{"formula": "Be2SnGeP4", "sg": "I-4", "xc": "DFT-r2SCAN", "principal EFG component Vzz at the P site [×10²¹ V/m²]": -8.29, "ηQ(P)": 0.62}
{"formula": "WRu3", "sg": "#59", "xc": "DFT-r2SCAN", "principal EFG component Vzz at the W site [×10²¹ V/m²]": -5.67, "ηQ(W)": 0.86}
{"formula": "TiVCu", "sg": "#129", "xc": "DFT-r2SCAN", "principal EFG component Vzz at the Ti site [×10²¹ V/m²]": -0.84, "ηQ(Ti)": 0.30, "magnitude of the Ti quadrupole coupling constant [MHz]": 5.01, "highest Ti NQR frequency [MHz]": 1.06, "principal EFG component Vzz at the V site [×10²¹ V/m²]": 1.92, "ηQ(V)": 0.25}
{"formula": "CaSc2Te4", "sg": "#63", "xc": "r2SCAN+rVV10", "principal EFG component Vzz at the Ca site [×10²¹ V/m²]": 2.34, "ηQ(Ca)": 0.37, "magnitude of the Ca quadrupole coupling constant [MHz]": 2.31, "highest Ca NQR frequency [MHz]": 0.488, "principal EFG component Vzz at the Sc site [×10²¹ V/m²]": -1.73, "ηQ(Sc)": 0.16}
{"formula": "SrCu2As2", "sg": "#139", "xc": "DFT-r2SCAN", "principal EFG component Vzz at the Sr site [×10²¹ V/m²]": 0.22, "ηQ(Sr)": 0.00, "magnitude of the Sr quadrupole coupling constant [MHz]": 1.59, "highest Sr NQR frequency [MHz]": 0.266, "principal EFG component Vzz at the Cu site [×10²¹ V/m²]": 0.13, "ηQ(Cu)": 0.00}
{"formula": "Li2MnGeBr6", "sg": "#146", "xc": "r2SCAN+U+rVV10", "principal EFG component Vzz at the Mn site [×10²¹ V/m²]": 0.185, "ηQ(Mn)": 0.01, "magnitude of the Mn quadrupole coupling constant [MHz]": 1.48, "highest Mn NQR frequency [MHz]": 0.444, "principal EFG component Vzz at the Ge site [×10²¹ V/m²]": 0.26, "ηQ(Ge)": 0.15}
{"formula": "Sn4As6P", "sg": "#9", "xc": "r2SCAN+rVV10", "principal EFG component Vzz at the P site [×10²¹ V/m²]": 0.83, "ηQ(P)": 0.46}
{"formula": "Ti2FeSb", "sg": "P21/m", "xc": "DFT-r2SCAN", "principal EFG component Vzz at the Fe site [×10²¹ V/m²]": -3.30, "ηQ(Fe)": 0.68, "principal EFG component Vzz at the Sb site [×10²¹ V/m²]": 9.43, "ηQ(Sb)": 0.15, "magnitude of the Sb quadrupole coupling constant [MHz]": 124, "highest Sb NQR frequency [MHz]": 37.0}
{"formula": "NH4F·NH3", "sg": "#29", "xc": "r2SCAN+rVV10", "principal EFG component Vzz at the F site [×10²¹ V/m²]": -0.64, "ηQ(F)": 0.95}
{"formula": "HfSiTe", "sg": "#129", "xc": "r2SCAN+rVV10", "principal EFG component Vzz at the Te site [×10²¹ V/m²]": -2.16, "ηQ(Te)": 0.00}
{"formula": "Ni4AuIn", "sg": "#216", "xc": "DFT-r2SCAN", "principal EFG component Vzz at the Ni site [×10²¹ V/m²]": -1.23, "ηQ(Ni)": 0.00, "magnitude of the Ni quadrupole coupling constant [MHz]": 4.82, "highest Ni NQR frequency [MHz]": 2.41, "principal EFG component Vzz at the Au site [×10²¹ V/m²]": 0.00, "principal EFG component Vzz at the In site [×10²¹ V/m²]": 0.00}
{"formula": "LiPbCrO4", "sg": "#74", "xc": "r2SCAN+U", "principal EFG component Vzz at the Cr site [×10²¹ V/m²]": -1.08, "ηQ(Cr)": 0.38, "magnitude of the Cr quadrupole coupling constant [MHz]": 3.91, "highest Cr NQR frequency [MHz]": 2.00}